Calculated properties

1. Mg₃BN₃ (magnesium boron nitride) [P4/mmm, tetragonal], (110)-oriented surface, slab thickness = 10.9 Å: LDA E_vac − E_VBM 4.0 eV
2. Bi₂Sb₄Se₃Te₆ [Cm, monoclinic]: HSE12s calculated minimum direct band gap 0.416 eV, reciprocal of the direction-averaged inverse hole effective mass 0.135 m_0
3. TaNb₁₁ [Immm, orthorhombic], (001)-oriented surface, slab thickness = 14.8 Å: vdW-DF2 density of electronic states g(E) within roughly 0.2 eV on either side of the Fermi level 1.195 states/eV per atom
4. Sc₈Se [P6̄2m, hexagonal], neutral Va(Sc) center (12-fold site), Se-rich limit, 27-atom supercell: r2SCAN E_form 1.5 eV